r2SCAN run on LaRu₂SnP (P4/nmm) finished: colour parameter L* = 77, CIELAB a* = 2, CIELAB yellow-blue coordinate b* = 5, chroma C* = 6